MS-PBEl run on TiMoTaC3 (C2/c, No. 15) finished: density of states within about 0.4 eV of the Fermi level = 0.380 states/eV per atom
r2SCAN+rVV10 run on Nb3Ru5Ir4 (Pmmm, No. 47) finished: density of states within about 0.4 eV of the Fermi level = 0.787 states/eV per atom
GGA-PBEsol run on Nb5Ir7 (Pmm2, No. 25), +3.6% biaxial strain parallel to (001) finished: density of states within about 0.4 eV of the Fermi level = 0.875 states/eV per atom, energy relative to the unstrained cell = 55.45 meV/atom, mean in-plane stress, positive in tension = 14.43 GPa
r²SCAN run on Zr3Co4Si4 (Immm) finished: density of states within about 0.4 eV of the Fermi level = 0.653 states/eV per atom
GGA-PBEsol run on ZrPt2Si3 (I4/mmm) finished: density of states within about 0.4 eV of the Fermi level = 0.339 states/eV per atom
optPBE-vdW run on Sc2IrCo (I41/amd, No. 141) finished: density of states within about 0.4 eV of the Fermi level = 0.409 states/eV per atom, spin polarisation near the Fermi level = 15.34 %, largest spin moment on one atom = 0.433 μB
HSE run on Fe2Co7Pt3 (Cm, No. 8), -2% biaxial strain parallel to (001) (remark: doubtful: the cells may be in different spin or electronic states, so their differences needn't come from the stated change) finished: density of states within about 0.4 eV of the Fermi level = 0.339 states/eV per atom, spin polarisation near the Fermi level = -37.43 %, largest spin moment on one atom = 3.357 μB
v2-sregTM run on V2Sn3S3Se7 (P3m1, No. 156), keeping the V2Pt3S3Se7 lattice finished: density of states within about 0.4 eV of the Fermi level = 0.413 states/eV per atom, spin polarisation near the Fermi level = 70.90 %, largest spin moment on one atom = 1.452 μB
TASK run on Ga3B3As4Bi2 (P3m1), on the lattice of Ga3B3As4Sb2 finished: density of states within about 0.4 eV of the Fermi level = 0.106 states/eV per atom
GGA-PBEsol run on Hf4MoSi3 (I4/mcm, No. 140), +0.8% biaxial strain parallel to (110) finished: density of states within about 0.4 eV of the Fermi level = 0.555 states/eV per atom, energy relative to the unstrained cell = 2.431 meV/atom, mean in-plane stress, positive in tension = 2.813 GPa
HSE run on MgHfPtZn (P4/nmm, No. 129) finished: density of states within about 0.4 eV of the Fermi level = 0.328 states/eV per atom
GGA-PBEsol run on Ti4MoGeSi2 (Cmcm) finished: density of states within about 0.4 eV of the Fermi level = 0.700 states/eV per atom, shear modulus (Hill average) = 69.58 GPa, Young's modulus (Hill average) = 182.7 GPa, highest zone-centre vibration of the computed cell = 365.2 cm⁻¹, energy relative to the Imm2 order = -48.26 meV/atom, Poisson's ratio (Hill average) = 0.313
HSE run on Zr2MnS4 (Fd-3m, No. 227), (001)-layered antiferromagnetic order finished: density of states within about 0.4 eV of the Fermi level = 0.363 states/eV per atom, largest spin moment on one atom = 4.274 μB
DFT-LDA run on CuInSn (I-4m2, No. 119) finished: density of states within about 0.4 eV of the Fermi level = 0.353 states/eV per atom
GGA-PBEsol run on Hf4CoNi3Si4 (Pmm2, No. 25) finished: density of states within about 0.4 eV of the Fermi level = 0.538 states/eV per atom
r²SCAN run on Ir2ZnAl (Pm-3m, No. 221) (remark: doubtful) finished: density of states within about 0.4 eV of the Fermi level = 0.229 states/eV per atom
HSE run on Bi2Sn3Sb6 (R3m, No. 160), pressurized to 2 GPa finished: density of states within about 0.4 eV of the Fermi level = 0.316 states/eV per atom
HSE12s run on GaAl5N5Sb (P3m1, No. 156) finished: density of states within about 0.4 eV of the Fermi level = 0.075 states/eV per atom
WC run on In3TiSn2O6 (C2/m, No. 12) finished: density of states within about 0.4 eV of the Fermi level = 0.195 states/eV per atom
SOGGA run on FePt2B (Pnma, No. 62) finished: density of states within about 0.4 eV of the Fermi level = 0.683 states/eV per atom, spin polarisation near the Fermi level = -46.66 %, largest spin moment on one atom = 2.612 μB
SCAN run on güggenite (MgCu2O3), shear strain of +3% between the [100] and [001] directions finished: density of states within about 0.4 eV of the Fermi level = 0.348 states/eV per atom
MS-PBEl run on AlGa5N5As (P3m1, No. 156), pressurized to 12 GPa finished: density of states within about 0.4 eV of the Fermi level = 0.113 states/eV per atom
GGA-PBEsol run on Co2Pt (C2/m, No. 12), without spin polarization finished: density of states within about 0.4 eV of the Fermi level = 2.159 states/eV per atom, energy relative to the ferromagnetic start = 207.2 meV per Co atom
PBEsol+U run on NaLiAgF6 (P-31c, No. 163) (remark: doubtful: the average over energy may be far from the value at the Fermi level itself, and can even change the other way) finished: density of states within about 0.4 eV of the Fermi level = 0.612 states/eV per atom